Calculated properties

Task: estimate the r²SCAN+rVV10 result for the coincidence interface of Rh(111) with N-terminated WC-type TaN(0001) (matched at 16:13 surface cells, rotated by 13.9°, TaN strained by 1.5% and 1.5%) (remark: not checked against measurements; an idealized interface).
Answer: W_cl inside Rh (interfacial Rh layer stays attached) 5.17 J/m^2